compound  symmetry  case  functional  result
Ag1 Al2 Cu4 Ni1  R3m  (11$\bar{2}$0) surface plane, 6.2 Å film  HSE06 hybrid DFT  calculated energy band gap 0.00 eV
BaY4In5  P4/mmm  (110) surface, 8.0 Å film  r2SCAN+SOC  work function Φ 3.54 eV
F6 K2 Na1 Sc1  -  (100)-oriented film, about 12 Å thick, with Cl for the outermost F  DFT (PBEsol)  mean distance to the closest neighbouring atom 2.194 Å; vertical distance between the top and bottom atoms 12.42 Å; separation between a replacement atom and the closest atom in the rest of the thin film 2.377 Å
Br2 Cl4 Rb2 Ti1  I4/mmm  (100) surface plane, 3.6 Å film  DFT (PBEsol)  surface energy per unit area 0.11 J m⁻²